An O atom (neighbours Ga at 1.79 Å (which has 4 O), Ga at 1.79 Å (4 O); 2.98 Å from the defect) at an O vacancy (charge +2; the missing O was bonded to 2 In and 2 Zn; nearest metals Zn at 2.3 Å, Zn at 3.1 Å, In at 3.1 Å and In at 3.2 Å) in reduced-density amorphous InGaZnO4 (ρ = 5.24 g cm⁻³) (smeared by 1 eV, energy axis anchored to the peak position measured for ZnO) was studied in r2SCAN with half a core hole (remark: not checked against measurements; a learned potential made the glass), where its σ_peak (O K-edge absorption, 1st of 4 peaks) equals 1.08 Mb, its σ_abs at O K-edge peak 2 of 4 equals 1.06 Mb, its absolute height of the 3rd of 4 oxygen K-edge absorption peaks equals 0.57 Mb and its absolute height of the 4th of 4 oxygen K-edge XAS peaks equals 0.59 Mb.

An O atom (neighbours Ga at 1.89 Å (which has 4 O), In at 2.07 Å (4 O), In at 2.30 Å (6 O); 2.07 Å from the defect) at an O vacancy (charge +2; the missing O was bonded to 4 In; nearest metals In at 2.1 Å, In at 2.2 Å, In at 2.6 Å, In at 2.9 Å and In at 3.5 Å) in amorphous In-Ga-Zn oxide (In:Ga:Zn = 2:1:1) (1 eV broadening, energy scale calibrated to ZnO's measured peak) was studied in LAK with a full core hole on r2SCAN geometries (remark: not checked against measurements; a learned potential made the glass), where its σ_peak (O K-edge absorption, 1st of 3 peaks) equals 1.07 Mb, its σ_abs at O K-edge peak 2 of 3 equals 0.63 Mb and its absolute height of the 3rd of 3 oxygen K-edge absorption peaks equals 0.66 Mb.